PBEsol run on CaAg2TeSe4 [Imma], neutral Te-on-Ca antisite, 32-atom cell, from the pure elements finished: formation energy = 3.42 eV
r2SCAN run on (001) orthorhombic intermetallic CaLa₂Zn surface [Immm, No. 71], 12.3 Å thick finished: surface energy = 0.98 J/m2
MACE-MPA-0 (machine-learned potential) run on monoclinic NiNbO₄ (nickel niobium oxide) [C2/m, No. 12] finished: lowest optical phonon at the zone centre (negative if imaginary) = 94.84 cm⁻¹
HSE06 run on tetragonal dizirconium silicide [I4/mcm, No. 140], Al_Zr center, 1 of 16 replaced finished: substitution energy = 1.45 eV
r2SCAN run on Mg2NiAg [Fm-3m], (110) surface, 6.7 Å film finished: surface energy = 1.10 J/m2
r2SCAN run on orthorhombic intermetallic IrRh₃ [Pmmm, No. 47] finished: density of states within about 0.2 eV of the Fermi level = 1.184 states/eV per atom, mean Fermi velocity = 4.555 10⁵ m/s
OFR2 run on monoclinic Ca₄Bi₂AsPO₁₂ [Cm, No. 8] finished: formation energy = -2.35 eV/atom
SCAN+rVV10 run on monoclinic BaAuBiSe₃ (barium gold bismuth selenide) [P2₁/m, No. 11], (010) surface, 8.5 Å thick (remark: doubtful: the cells may differ in a second way, such as a distortion that only some of them made, so their differences needn't come from the stated change) finished: ionization energy = 5.82 eV